Computed values

InGaZnO4 with an amorphous structure, O atom (neighbours Zn at 1.93 Å (which has 4 O), Ga at 1.96 Å (4 O), Zn at 2.01 Å (5 O), In at 2.21 Å (6 O); 2.51 Å from the defect) at interstitial H (charge -1; as H on metal; nearest metals Ga at 1.7 Å, Zn at 1.7 Å, Zn at 2.8 Å, Ga at 3.1 Å and Zn at 3.2 Å) / LAK on r2SCAN geometries (remark: such values missed their lab check; a learned potential made the glass; usually not the lowest form at this charge; the sign means little, as η is near 1) / NQCC C_Q for ¹⁷O: 1.67 MHz / ηQ: 0.98